DFT results

## Al$_{2}$Ga$_{3}$BAs$_{6}$ in P3m1, +1.6% biaxial strain in the (0001) plane
r2SCAN meta-GGA results
E$_{strain}$: 5.836 meV/atom
average in-plane normal stress (+ tensile, − compressive): 2.668 GPa

## W$_{2}$Mo$_{2}$Se$_{7}$S in Cm, -1% uniaxial strain along [001]
PET-MAD-S 1.6+D3(BJ) (machine-learned potential) results
E$_{strain}$: 1.092 meV/atom
longitudinal stress in uniaxial tension (+) or compression (−): -1.743 GPa

## ZrSnCl$_{6}$ in R-3, +0.8% uniaxial strain along [0001]
GGA-PBEsol results
E$_{strain}$: 0.116 meV/atom
longitudinal stress in uniaxial tension (+) or compression (−): 0.170 GPa

## GaIn$_{3}$Se$_{3}$S in R3m, +4.5% shear strain between [1-100] and [0001]
rVV10 results
E$_{strain}$: 1.394 meV/atom
τ: 0.305 GPa

## L12 Al$_{3}$Ti, +1% uniaxial strain along [110], other dimensions held
MEAM (force field) results
E$_{strain}$: 1.017 meV/atom
longitudinal stress in uniaxial tension (+) or compression (−): 1.953 GPa

## InAl2N3 in Imm2, +0.5% biaxial strain in the (010) plane
vdW-DF-cx results
E$_{strain}$: 0.627 meV/atom
average in-plane normal stress (+ tensile, − compressive): 1.796 GPa

## cubic perovskite TiSrO$_{3}$, +3.38% shear strain between [110] and [001]
SCAN+rVV10 results
E$_{strain}$: 5.317 meV/atom
τ: 4.157 GPa

## LaSbS$_{2}$F$_{2}$ in Pmn2$_{1}$, +2.25% biaxial strain in the (001) plane, other dimensions held
GGA-PBEsol results
E$_{strain}$: 8.170 meV/atom
average in-plane normal stress (+ tensile, − compressive): 2.896 GPa

## PtS in P4$_{2}$/m, -1.5% biaxial strain in the (001) plane
GFN1-xTB (tight binding) results
E$_{strain}$: 3.573 meV/atom
average in-plane normal stress (+ tensile, − compressive): -2.148 GPa

## BaBi2CaI2O4 in Amm2, (001)-plane biaxial strain: +2%
r2SCAN meta-GGA results
E$_{strain}$: 6.314 meV/atom
average in-plane normal stress (+ tensile, − compressive): 2.099 GPa

## IrPtSn4 in P4/mmm, +1.6% biaxial strain in the (001) plane
r2SCAN meta-GGA results
remark: doubtful
E$_{strain}$: 6.350 meV/atom

## MgCdHg3S5 in R3m, -3% biaxial strain in the (10-10) plane
r2SCAN meta-GGA results
E$_{strain}$: 10.58 meV/atom
average in-plane normal stress (+ tensile, − compressive): -2.215 GPa

## V2S5 in P21/m, +1% biaxial strain in the (001) plane
DFT-LDA results
E$_{strain}$: 1.404 meV/atom
average in-plane normal stress (+ tensile, − compressive): 1.258 GPa

## Ni$_{4}$N in Pm-3m, -2.4% biaxial strain in the (001) plane
PET-OMat-S (machine-learned potential) results
E$_{strain}$: 14.61 meV/atom
average in-plane normal stress (+ tensile, − compressive): -9.987 GPa

## B19 PtV in Pmma, +1.5% uniaxial strain along [001]
MEAM (force field) results
E$_{strain}$: 3.272 meV/atom
longitudinal stress in uniaxial tension (+) or compression (−): 4.685 GPa

## Cd$_{3}$MgSeTe$_{3}$ in P3m1, +0.75% uniaxial strain along [11-20]
rMS-RPBEl results
E$_{strain}$: 0.082 meV/atom
longitudinal stress in uniaxial tension (+) or compression (−): 0.259 GPa

## MgB2GeO6 in R-3, +1.5% biaxial strain in the (11-20) plane
r2SCAN+rVV10 results
E$_{strain}$: 4.264 meV/atom
average in-plane normal stress (+ tensile, − compressive): 5.119 GPa

## ZnCu$_{2}$SiSSe$_{3}$ in Cm, +1.6% biaxial strain in the (001) plane
WC results
E$_{strain}$: 2.590 meV/atom
average in-plane normal stress (+ tensile, − compressive): 1.323 GPa

## AlGaN$_{2}$ in R-3m, +0.75% uniaxial strain along [0001]
SCAN+rVV10 results
E$_{strain}$: 0.846 meV/atom
longitudinal stress in uniaxial tension (+) or compression (−): 4.843 GPa

## SiO2 in P21/c, -2.4% biaxial strain in the (001) plane
GGA-PBEsol results
E$_{strain}$: 1.020 meV/atom
average in-plane normal stress (+ tensile, − compressive): -0.620 GPa

## LaH$_{2}$I in P-3m1, +3.6% shear strain between [11-20] and [0001]
PET-MAD-S 1.6+D3(BJ) (machine-learned potential) results
E$_{strain}$: 0.703 meV/atom
τ: 0.286 GPa

## In4N2PSb in P3m1, -3% biaxial strain in the (0001) plane
HSE06 hybrid DFT results
remark: doubtful
E$_{strain}$: 16.23 meV/atom

## zircon-type VLuO$_{4}$, -1.2% uniaxial strain along [001]
GGA-PBEsol results
E$_{strain}$: 1.559 meV/atom
longitudinal stress in uniaxial tension (+) or compression (−): -3.340 GPa

## foordite (Nb$_{2}$SnO$_{6}$), -3% biaxial strain in the (001) plane
CHGNet 0.3.0 (machine-learned potential) results
E$_{strain}$: 9.665 meV/atom
average in-plane normal stress (+ tensile, − compressive): -3.850 GPa